Formula & System & Functional & Remark & Shortest bond length Zr-O [Å] & Longest bond length Zr-O [Å] & Bond length Zr-O (to the adsorbate) [Å] \\
\hline
ZrO$_{2}$($\bar{1}$11) (monoclinic, clean surface) & surface Zr atom (bonded to 7 O, and to O of the adsorbate; 1.4 Å below the adsorbate-free surface's top heavy atom) beside reacted SiMe3(OMe) (split into C3H9Si (on O) and CH3O (on Zr)), surface coverage 0.75 nm⁻² & r2SCAN+rVV10 & other products may be lower & 1.97 & 2.41 & 2.44 \\